Simulation summary

RhAl (Pm-3m), free-standing 1.05 nm thick (110) film, 5 atomic layers, with 8 F atoms/nm² adsorbed in an ordered layer on the top face / DFT-r2SCAN / DOS(E$_F$) normalised by the number of atoms in the conductor: 0.325 states/(eV atom)
beta-silicon nitride (No. 176), antisite Si on the N sublattice, N site type: 3 × Si at mean 1.73 Å, spin polarization 1 μB at q = 0 and 0 μB at q = -1, metastable minimum used for q = -1 / DD-r²SCAN (remark: one charge is never the lowest (negative U); such values missed their lab check) / Franck–Condon shift d$_{FC}$ in charge state 0, from the geometry of charge state -1: 0.73 eV / S (q = 0, from the q = -1 geometry): 8.9 / ħω_eff, charge state q = 0, along the 0/-1 configuration coordinate: 72 meV / Franck–Condon shift d$_{FC}$ in charge state -1, from the geometry of charge state 0: 0.74 eV / S (q = -1, from the q = 0 geometry): 9.0 / ħω_eff, charge state q = -1, along the 0/-1 configuration coordinate: 73 meV
the gas-phase dissociative electron attachment e⁻ + Ti(NH2)(NMe2) → Ti(NH2)⁻ + NMe2 / B2GP-PLYP-D3(BJ)//ωB97X-D3(BJ) (remark: not checked against measurements; a structure keeps a stray imaginary mode) / thermochemical reaction threshold ΔE(0 K): 2.94 eV
OH⁻ attack on Ge(OH)$_3$-Cl in water leading to Ge–Cl cleavage, microsolvated by 3 extra waters, 1 mol/L etchant, associative route, not the most favorable path found / PBE0-D3(BJ)/SMD//B3LYP-D4 (remark: this method missed its lab check) / Gibbs energy of activation at 25 °C taken as the largest increase from the reactants or any preceding minimum: 40.0 kJ mol⁻¹
tantalum nitride (TaN) (No. 187), WC structure, sheared on the (11$\bar{2}$2) plane in the [$\bar{1}$$\bar{1}$23] direction, all other stresses zero / DFT-PBEsol / true (Cauchy) shear stress when sheared by 1.4%: 4.11 GPa / true (Cauchy) shear stress when sheared by 3.5%: 10.4 GPa / true (Cauchy) shear stress when sheared by 7%: 21.4 GPa / true (Cauchy) shear stress when sheared by 10.5%: 32.5 GPa / true (Cauchy) shear stress when sheared by 14%: 43.6 GPa / true (Cauchy) shear stress when sheared by 17.5%: 54.1 GPa
orthorhombic Pca2_1 HfO$_2$ with Al and Sc on 3.12% and 3.12% of the cation sites and compensating V_O on 1.56% of the O sites, cell relaxed to zero stress, single Hf$_{30}$AlScO$_{63}$ SQS, all units switched together through Pbcm, oxygen penetrating the cation planes / DFT (LDA) (remark: not checked against measurements) / activation barrier for ferroelectric switching: 171.3 meV per formula unit / energy difference between the reversed and initial states at fixed dopant positions: 21.5 meV per formula unit / switched charge density along c divided by two (P$_s$): 72.2 μC/cm2
gas-phase reaction HfCpCl3 + Si(O)(OSiH3)2 → Hf(OSi(OSiH3)2(cyclo[CHCHCHCHCH]))Cl3, second reactant: a molecular model of a silanone, which is an Si=O; surface modeled: silica / ωB97X-D3(BJ) (remark: the new group bends back onto the metal, which a surface may not allow) / Hirshfeld atomic charge q(Hf) in the product: 0.67 e / Hirshfeld charge of the reaction-site Si atom in the product: 0.56 e
amorphous In-Ga-Zn oxide (In:Ga:Zn = 1:3:2), Zn atom (bonded to 4 O; 2.85 Å from the defect) at an O vacancy holding one H (charge +1; as H on metal; the missing O was bonded to 2 Ga and 1 Zn; nearest metals Ga at 2.0 Å, Ga at 2.0 Å, Zn at 2.9 Å, Ga at 3.2 Å and Ga at 3.3 Å) / LAK on r²SCAN geometries (remark: such values missed their lab check; a learned potential made the glass) / QCC C_Q for Zn-67: 37.2 MHz
HF-promoted cleavage of the Si–F bond by H2O in aqueous Si(OSiH$_3$)$_2$(OH)–F (a model cluster for fluorinated SiO$_2$), 3 additional explicit water molecules, 1 M etchant, associative mechanism / LC-ωPBE-D3(BJ)/SMD//B3LYP-D4 (remark: this method missed its lab check) / Gibbs energy of activation at 25 °C taken as the largest increase from the reactants or any preceding minimum: 78.1 kJ mol⁻¹ / base-10 logarithm of the per-bond Eyring rate in s⁻¹ at 25 °C and an etchant concentration of 1 mol L⁻¹: -0.9
clean ruthenium (0001) surface, reaction HfCp(NMe2)3 → C11H22HfN3* + H* (by C-H scission; HfCp(NMe2)3 = (cyclopentadienyl)tris(dimethylamido)hafnium), 1.01 nm² surface unit cell / r²SCAN+rVV10 (remark: crowded by its periodic images) / d$_{TS}$(C–H) of the bond cleaved in the reaction: 1.50 Å / minimum possible magnitude of the transition state's imaginary frequency: 964 cm⁻¹ / ZPE correction to the transition-state energy, relative to the separated reactants: -0.13 eV
Cu substituting for Si at the Σ19 (331)[1-10] symmetric tilt grain boundary in diamond-cubic Si, charge number 0, interfacial solute concentration of one atom per 0.97 nm^2 / DFT-PBEsol (remark: not checked against measurements) / solute binding energy at the most stable site relative to a substitutional site in bulk Si, negative if bound: -0.46 eV
gas-phase dissociative ionization e⁻ + Al(CH2tBu)Cl2 → AlCl2 + CH2tBu⁺ (rearranged) + 2 e⁻ / B2GP-PLYP-D3(BJ)//ωB97X-D3(BJ) (remark: not checked against measurements) / thermochemical reaction threshold ΔE(0 K): 9.84 eV
CH$_2$CCl⁻ + H dissociation channel of electron attachment to an isolated C$_2$H$_3$Cl molecule, parent molecule: chloroethylene / B2GP-PLYP-D3(BJ)//ωB97X-D3(BJ) (remark: not checked against measurements) / thermochemical reaction threshold ΔE(0 K): 2.91 eV
layered hexagonal (held flat) AlN with Y on 16.7% of the cation sites, clamped to the wurtzite phase's (0001) plane at +2% biaxial strain, one quasi-random Al40Y8N48 cell / DFT (LDA) (remark: not checked against measurements) / energy relative to the wurtzite film: 238.9 meV per formula unit
Cl⁻ formation from gaseous HfCl$_3$(NH$_3$) by electron-induced ion-pair dissociation, leaving HfCl$_2$(NH$_3$)⁺ / ωB97M-V//ωB97X-D3(BJ) (remark: not checked against measurements) / thermochemical reaction threshold ΔE(0 K): 7.57 eV
gas-phase reaction GeMe3Cl → GeMe3 + Cl / a collision-limit estimate on ωB97M(2)//PBE0-D3(BJ) (remark: not checked against measurements) / upper bound on log10(k∞/s⁻¹) at 200 °C: -31.5 / upper bound on log10(k∞/s⁻¹) at 300 °C: -23.0 / upper bound on log10(k∞/s⁻¹) at 400 °C: -17.1
amorphous multicomponent oxide with In, Ga and Zn cations in a mole ratio of 4:2:3, Zn atom (bonded to 5 O; 3.03 Å from the defect) at interstitial H (charge -1; as H on metal; nearest metals In at 2.0 Å, In at 2.0 Å, In at 2.3 Å, Zn at 3.0 Å and Zn at 3.0 Å) / DFT-r2SCAN (remark: not checked against measurements; a learned potential made the glass; usually not the lowest form at this charge; includes a lasting rearrangement of the glass; without the cell's charged background, about 0.2 eV higher per unit of positive charge; with the core hole its sign may differ) / ΔE$_B$(Zn 1s, initial state) with respect to the pristine-film Zn average: 0.12 eV / ΔE$_B$(Zn 1s, initial state) with respect to the same site in the defect-free cell: 0.12 eV
substitutional As on the Te site in freestanding 2H-MoTe$_2$ monolayer / DFT-HSE06 (remark: a lower bound, as the guest's own compounds aren't counted; not checked against measurements) / defect formation energy in the neutral charge state, Mo-rich limit, elemental solid As reference: 0.48 eV / defect formation energy in the neutral charge state, Te-rich limit, elemental solid As reference: 0.98 eV
polar orthorhombic (Pca21) ZrO2 with Ga on 6.25% of the cation sites and compensating vacancies on 1.56% of the O sites, (001) film at +1% biaxial strain, one quasi-random Zr30Ga2O63 cell / r²SCAN+rVV10 / effective number of nearest neighbors of Ga: 4.7 / average bond length of Ga: 1.953 Å / effective number of nearest neighbors of Zr: 6.5 / average bond length of Zr: 2.143 Å / effective number of nearest neighbors of O: 3.2 / average bond length of O: 2.131 Å
AlN (P63mc), ordered alloy with Be on 1 of 8 Al sites, wurtzite structure, neutral Al7BeN8 cell of symmetry P3m1 / DFT-r2SCAN / average lattice parameter a referred to the host unit cell: 3.089 Å / average c-axis length normalized to the host unit cell: 4.900 Å / ΔV per Be atom vs. the undoped host: -4.2 Å^3
the gas-phase reaction Ge(OEt)4 + H2O → Ge(OH)(OEt)3 + EtOH / PBE0-D3(BJ) (remark: not checked against measurements; the barrier from the reactants' complex may be much higher) / one-step activation enthalpy at 298 K relative to the separated reactants: 47.1 kJ mol⁻¹ / Eyring activation entropy of one step at 298 K and 1 bar, with separated reactants as reference: -165 J/(mol K)
gaseous Ir(OH)⁺, quartet, cation of: hydroxoiridium / ωB97X-D3(BJ) / harmonic wavenumber of normal mode 1 of 3 in order of increasing frequency: 751 cm⁻¹ / harmonic wavenumber of normal mode 2 of 3 in order of increasing frequency: 903 cm⁻¹ / harmonic wavenumber of normal mode 3 of 3 in order of increasing frequency: 3720 cm⁻¹
α-cristobalite SiO$_2$(101) with 4.9 single Si-OH groups per nm², reaction O-MoCl3(OH)* + H2O → O-MoCl2(OH)2* + HCl (co-reactant's ligand exchange; following O-H* + MoCl5 → O-MoCl4* + HCl and then O-MoCl4* + H2O → O-MoCl3(OH)* + HCl; the grafted Mo is bonded to one O of the surface), surface cell area 1.63 nm² / r²SCAN+rVV10 (remark: this method missed its lab check on barriers) / activation barrier from the adsorbed state: 0.89 eV / TS energy vs. separated reactants: -0.21 eV / reverse reaction barrier relative to the adsorbed product state: 0.13 eV / energetic span of the reaction path, desorption included (largest rise from any state to a later one): 1.32 eV
diffusive transport of carbon along the Rh(111)/TiN(111) coincidence interface (TiN terminated by Ti), surface cell ratio 16:13, misorientation 13.9°, ε1 = -0.4% and ε2 = -0.4% in TiN / DFT-PBEsol (remark: the same calculation in r2SCAN missed its lab check; an idealized interface; metastable, as the host can rebuild around the defect) / segregation energy, E$_{seg}$, with respect to the most stable bulk site in Rh (negative for attraction): -0.78 eV